Within HSE06@PBE, Pb3SO6 (Cmcm) is found to have a computed direct band gap of 3.916 eV.

ZrNbF₆ (No. 225) was studied in DFT (PBE) (remark: doubtful), where its density of states N(E) averaged over approximately E_F ± 0.4 eV equals 0.821 states/eV per atom.